DFT results

| Compound | Symmetry | Theory | ΔEf [eV atom⁻¹] |
|---|---|---|---|
| TaPrBa2O6 | R-3 | r2SCAN meta-GGA | -3.36 |